Simulation summary

Q: What does DFT (r2SCAN) give for YF3 in Cmcm, #63 (at 600 K)?
A: The lattice thermal conductivity (a) is 3.3 W/(m K), the lattice thermal conductivity (b) is 2.7 W/(m K) and the lattice thermal conductivity (c) is 3.4 W/(m K).